DFT results

According to r2SCAN+rVV10, Na2TlInSe4 (space group I-4) has a ΔE(VB1–VB2) of 0.36 eV. According to r2SCAN+rVV10, triclinic C24H38N2O4 (space group P-1) has a ΔE(VB1–VB2) of 0.12 eV.